Simulation summary

## Ni$_{6}$Sb (P4/mmm), neutral Sb-on-Ni antisite defect (Sb$_{Ni}$) (site 1 of 3), 28-atom cell, Sb-rich
r²SCAN results
energy of formation: 0.38 eV

## Y$_{2}$MgN (P6$_{3}$/mmc), neutral Mg vacancy (V$_{Mg}$), 32-atom cell
PBEsol results
mean density of states in a window of roughly ±0.4 eV centred on E$_{F}$: 0.847 states/eV per atom

## GaPt$_{2}$Fe (I4/mmm)
PBEsol results
mean atomic volume: 13.9 Å³ per atom

## Sn$_{2}$MnSbO$_{8}$ (Cmmm), neutral Sn vacancy (V$_{Sn}$), 24-atom cell
AM05 results
mean density of states in a window of roughly ±0.4 eV centred on E$_{F}$: 0.273 states/eV per atom
spin polarization P close to the Fermi level: 31.29 %
net spin magnetisation per cell: 3.262 μ_B
largest local spin magnetic moment μ$_{spin}$: 2.481 μ_B

## Ti3Nb2Ru5 (P4/mmm), (110) surface, 4.3 Å film
HSE06 results
remark: doubtful: it includes the strain energy of another functional's geometry
γ$_{surf}$: 2.49 J/m2

## Sr2PbO4-type cadmium stannate, Li replacing Sn (Li$_{Sn}$), 1 in 4
r²SCAN results
net spin magnetisation per cell: 3 μ_B
largest local spin magnetic moment μ$_{spin}$: 0.409 μ_B

## Ti$_{3}$Se$_{4}$ (P6$_{3}$/m)
rMS-RPBEl results
remark: doubtful: the average over energy may be far from the value at the Fermi level itself, and can even change the other way
mean density of states in a window of roughly ±0.4 eV centred on E$_{F}$: 0.577 states/eV per atom

## ordered Sn$_{0.5}$Ge$_{2}$Si$_{0.5}$N$_{4}$ (I$\bar{4}$)
HSE06 results
a-axis length: 6.858 Å
lattice constant c: 6.885 Å

## FeUBa$_{3}$Se$_{6}$ (R$\bar{3}$c)
HISS results
remark: not the ground state
largest local spin magnetic moment μ$_{spin}$: 3.546 μ_B

## Sc6SnGeN (F-43m)
r²SCAN results
mean density of states in a window of roughly ±0.4 eV centred on E$_{F}$: 1.013 states/eV per atom
formation energy referenced to the Fm$\bar{3}$m phases of Sc$_{6}$Sn$_{2}$N and Sc$_{6}$Ge$_{2}$N: 9.818 meV/atom

## ordered CoPTe$_{0.25}$Se$_{0.75}$ (Pc)
HSE06 results
density: 6.623 g/cm3
average nearest-neighbor distance: 2.259 Å
a-axis length: 5.627 Å
unit-cell edge length b: 5.714 Å
lattice constant c: 11.29 Å
β (conventional cell): 90.33 deg

## NiCaAsN (P4/nmm), (100) slab, 5.5 Å film
r²SCAN results
mean density of states in a window of roughly ±0.2 eV centred on E$_{F}$: 0.359 states/eV per atom